First-principles data

Compound	Space group	Case	Functional	Remark	Highest phonon wavenumber at q = 0 (without LO–TO splitting) [cm⁻¹]
MgCdTe2	P-4m2, #115	-	PBE+D3(BJ)	without LO-TO splitting	271
HfZrO4	P-4m2	+3% biaxial strain in the (100) plane	GGA-PBEsol	without LO-TO splitting	645
L10 TiAl	-	+2.4% (100) biaxial strain	MEAM (force field)	without LO-TO splitting	362
SnGeSi14	P-42m, #111	-	PET-OMat-S (machine-learned potential)	without LO-TO splitting	487